First-principles data

At the GGA-PBEsol level, CoAlPb (Pnma) shows a density of states within about 0.4 eV of the Fermi level of 0.646 states/eV per atom.
At the GGA-PBEsol level, AgAu₃Pd₂₀ (#139) (+2.4% uniaxial strain along [110]) shows a density of states within about 0.4 eV of the Fermi level of 1.461 states/eV per atom, an energy relative to the unstrained cell of 2.122 meV/atom and a uniaxial stress, positive in tension of 1.956 GPa.
At the optB88-vdW level, Mo₃Nb₂Se₁₀ (#8) (-1.2% biaxial strain in the (001) plane) shows a density of states within about 0.4 eV of the Fermi level of 0.318 states/eV per atom.
At the r²SCAN level, Bi₂HgSn (#221) shows a density of states within about 0.4 eV of the Fermi level of 0.508 states/eV per atom and an energy relative to the Fm-3m order of -5.155 meV/atom.